Calculated properties

We ran HSE06 on B2CS [I-42d, no. 122] and found that its median energy of the optical transitions is 8.770 eV.
We ran DD-r2SCANH on orthorhombic CaZrO3 [Pnma] and found that its median energy of the optical transitions is 10.94 eV.
We ran HSE06 on ZnMoO4 (zinc molybdenum oxide) [C2/c, no. 15] and found that its median energy of the optical transitions is 7.556 eV.
When SnS (tin(II) sulfide) [P21/m, no. 11] is calculated with rev-vdW-DF2, the median energy of the optical transitions is 2.514 eV.
When Cd2HfTiO6 [R3, no. 146] is calculated with HSE06, the median energy of the optical transitions is 9.163 eV and the energy of mixing from CdHfO3 and CdTiO3 in the R-3 structure is 6.146 meV/atom.
We ran HSE06 on BeZnHg3Te5 [Pm, no. 6] and found that its median energy of the optical transitions is 4.212 eV.
When Ca6PtO8 [Fm-3m, no. 225] is calculated with r2SCAN, the median energy of the optical transitions is 8.431 eV.
When ScVO4 (scandium orthovanadate) [Cmcm, no. 63] is calculated with GAM, the median energy of the optical transitions is 5.967 eV.
When PbSnO3 (lead metastannate) [C2/m, no. 12] is calculated with PBEsol, the median energy of the optical transitions is 6.056 eV.
We ran r2SCAN on Li3BiO4 [Fmmm, no. 69] and found that its median energy of the optical transitions is 6.122 eV.
We ran WC on Ga2Al3P5 [Cm, no. 8] and found that its median energy of the optical transitions is 4.511 eV.
When Cu2ZnSiSe4 [Fmm2] is calculated with r2SCAN, the median energy of the optical transitions is 4.875 eV.